Calculated properties

orthorhombic Na2NiSe2 in Cmc2_1 / DFT-r2SCAN / static dielectric constant 12.0
monoclinic AsTeCl in P2_1/c / r2SCAN+D4 / calculated least direct gap 0.55 eV
monoclinic LiMn2O3(OH)3 in Cm / r2SCAN+rVV10 / formation energy -1.75 eV/atom
GeCl4 in I-43m / r2SCAN+rVV10 / highest vibration at Γ, without the longitudinal shift 438 cm⁻¹ / strongest Raman line between 120 and 400 cm⁻¹ 388 cm⁻¹ / scattering efficiency of the strongest Raman line between 120 and 400 cm⁻¹ 211.1 10⁻⁹ per cm and steradian / scattering efficiency of all the Raman lines between 120 and 400 cm⁻¹, longitudinal ones aside 410.3 10⁻⁹ per cm and steradian / share of the strongest Raman line between 120 and 400 cm⁻¹ in the spectrum's area 46 %